compound & case & method & remark & co-adsorption energy of the two reactant molecules (negative if bound) [eV] & reaction energy ΔE$_r$ (free reactants → free products) [eV] & energy of the adsorbed products relative to the separated reactants [eV] & desorption energy E$_{des}$ of both gas-phase products [eV] \\
\hline
(101) surface of α-cristobalite SiO$_2$ with a single-silanol density of 4.9 nm⁻² & etch step (*O)3SiBr + HF(g) + H2O(g) → (*O)3SiF + HBr(g) + H2O(g) (HF replacing Br, with H2O as the proton's relay), computational cell spanning 1.63 nm² in the surface plane & rev-vdW-DF2//r²SCAN+rVV10 & not checked against measurements & -1.31 & -0.51 & -1.33 & 0.83 \\